rev-vdW-DF2 run on the reaction HCOOH* → COOH* + H* on Ru(10-15) precovered with 8.9 CO per nm², 1.35 nm² cell (remark: the barrier may be too high, as the path starts above the reactants' lowest state; the layer rearranges into a higher form than its reference, and a lower one may exist; the search may have missed a lower arrangement of the layer) finished: C-H separation at the saddle point for the dissociating bond = 1.43 Å, abs(ν_imag) at the TS, rigid slab = 356 cm^-1, net atomic Bader charges summed over the adsorbate in the transition state = -0.31 e, zero-point energy correction to the forward activation energy = -0.15 eV
PBEsol run on amorphous InGaZnO4 surface model (OH coverage = 6.9 nm⁻²), band of the O-H stretch of weakly hydrogen-bonded OH bonded to two Zn (one mode per cell) at the reacting site before the step O-H* + O-SiH3* → (O)2SiH2* + H2 (earlier: SiH3(NiPr2) binds at O-H and loses NiPr2 as HNiPr2), lateral cell size 1.2 nm² (remark: such values missed their lab check in r2SCAN+rVV10; one small patch, and a learned potential made the glass) finished: harmonic frequency = 3484 cm^-1
ωB97M-V/C-PCM//B3LYP-D4 run on the aqueous cleavage of the Si-N bond of SiF3-N(SiH3)2 (a cluster model of silicon nitride) by HF, 1 further explicit water, etchant at 1 mol/L, associative path (remark: this method missed its lab check) finished: G(reactant complex) − G(separated reactants) at 25 °C = 31.7 kJ mol⁻¹, ΔG‡(TS1) vs. separated reactants (Si–F formation + H transfer, 25 °C) = 46.1 kJ mol⁻¹, Gibbs free energy of the first intermediate (adduct) relative to the separated reactants at 25 °C = 51.7 kJ mol⁻¹, Gibbs free energy of the second transition state (H transfer) relative to the separated reactants at 25 °C = 78.7 kJ mol⁻¹, Gibbs free energy of the second intermediate (adduct) relative to the separated reactants at 25 °C = -0.5 kJ mol⁻¹, TS3 free energy referenced to the free reactants (Si-O bond making, 25 °C) = 10.3 kJ mol⁻¹
RPBE on rescaled r2SCAN geometries run on Cu3Al in Pmmn, unsupported 1.16-nm-thick nanosheet with (010) faces, made, a shorter than b, 9 atomic layers, Al/Cu-terminated on both faces, 300 K, current along [001] (remark: not checked against measurements) finished: ballistic conductance per unit width = 12.0 G₀/nm, ballistic electrical conductance divided by cross-section area = 0.785 ×10¹⁵ S/m², Sharvin conductance per unit area relative to the bulk value = 0.838, fraction of bulk conductivity at the same constant scattering time = 0.814
r²SCAN run on threefold-coordinated As with a dangling bond (bonded to one Al, one Ga and one In) near the interface of Al2O3 on As-terminated (001) In0.5Ga0.5As, 1.0 Å into the In0.5Ga0.5As from interface 2, the lower As-terminated (001) face of In0.5Ga0.5As against Al2O3, total charge -1, reaction: As-H → bare As + H in a nearby bond (remark: one path at one site in one model; the bonds that change differ from those named; not checked against measurements) finished: ΔE‡ (forward) = 0.89 eV, backward barrier = 0.83 eV, ΔE_rxn = 0.06 eV
r²SCAN run on amorphous Ga2O3, O atom (bonded to 3 Ga; 2.99 Å from the defect) at interstitial H (charge -1; as a hydroxyl; nearest metals Ga at 2.5 Å, Ga at 2.6 Å, Ga at 3.1 Å, Ga at 3.1 Å and Ga at 3.2 Å) (remark: not checked against measurements; a learned potential made the glass; metals trap two of the electrons; includes a lasting rearrangement of the glass; without the cell's charged background, about 0.2 eV higher per unit of positive charge; with the core hole its sign may differ) finished: initial-state chemical shift of the O 1s binding energy from its mean in the defect-free film = -0.27 eV, ΔE_B(O 1s, initial state) with respect to the same site in the defect-free cell = -0.05 eV
r2SCAN-D4//ωB97X-D3(BJ) run on gas-phase proton-transfer reaction Al(C2H5)3 + CH3SH → Al(C2H5)2(CH3S) + C2H6 finished: reaction enthalpy ΔH_r (298 K) = -127.2 kJ mol⁻¹
HSE06-D3(BJ)//r2SCAN+rVV10 with a ωB97M-V cluster correction run on amorphous SiO2 slab carrying 4.1 F atoms per nm² of surface, etch step (*O)3SiF + HF(g) + HF(g) → (*O)2SiF2 + *OH + HF(g) (HF breaking the Si-O back bond, with a second HF as the proton's relay), at the Si atom initially bonded to one F (1.56 Å) and three O (1.61, 1.62, 1.64 Å), 1.64 Å bond cleaved, 1.45 nm² surface cell (remark: r2SCAN+rVV10 missed its lab check on barriers; one patch of a glass that a learned potential made; one site of one small amorphous model; the surface is metastable, as it has a lower form) finished: intrinsic activation barrier (referenced to the adsorbed reactants) = 1.03 eV, TS energy relative to isolated reactants = 0.39 eV, reverse barrier from the adsorbed products = 1.92 eV, overall E_a (max. rise from any state to a later one, incl. desorption) = 1.03 eV
r²SCAN run on In-Ga-Zn oxide (amorphous, 2:1:3 metal atomic ratio), In atom (bonded to 5 O; to 6 O without the defect; 2.20 Å from the defect) at an O vacancy holding one H (charge -1; as H on metal; the missing O was bonded to 2 In, 1 Ga and 1 Zn; nearest metals In at 1.8 Å, In at 2.2 Å, Ga at 2.4 Å, Zn at 2.8 Å and Zn at 3.4 Å) (remark: not checked against measurements; a learned potential made the glass; it may ionize in a larger cell; metals trap two of the electrons, and in HSE06 such forms are almost never as stable as charge +1; includes a lasting rearrangement of the glass; without the cell's charged background, about 0.2 eV higher per unit of positive charge; with the core hole its sign may differ) finished: initial-state chemical shift of the In 1s binding energy from its mean in the defect-free film = 0.55 eV, ΔE_B(In 1s, initial state) with respect to the same site in the defect-free cell = 0.35 eV
HSE06 run on alpha-Al2O3 in R-3c, vanadium (V, which isn't a vacancy) on Al's site, charge -1, spin 3/2, about C3 symmetry, nucleus: Al with 6 O at 1.88 to 1.96 Å, 2.63 Å from the atom with the most spin (remark: the isotropic part lacks core polarization) finished: isotropic ²⁷Al HFCC = -1.98 MHz, axial part b of the aluminum-27 hyperfine interaction (A∥ = A_iso + 2b) = 0.99 MHz
r²SCAN run on F on O's site in amorphous Ga-Zn oxide (Ga:Zn = 1:2), mean over sites (remark: a learned potential made the glass; not checked against measurements) finished: O vacancy filling energy relative to ½F2 (q = 0 empty, q = +1 filled, E_F at the CBM, negative if exothermic) = -4.51 eV, O vacancy filling energy relative to ½F2 (q = +2 empty, q = +1 filled, E_F at the CBM, negative if exothermic) = -4.92 eV
ωB97M-V//ωB97X-D3(BJ) run on gas-phase oxidative addition of SiHCl3 to Pt(CH3)2 to form PtH(SiCl3)(CH3)2 finished: Eckart tunneling correction factor for the highest transition state at 100 °C = 1, Eckart tunneling correction factor for the highest transition state at 200 °C = 1, Eckart tunneling correction factor for the highest transition state at 300 °C = 1, Eckart tunneling correction factor for the highest transition state at 400 °C = 1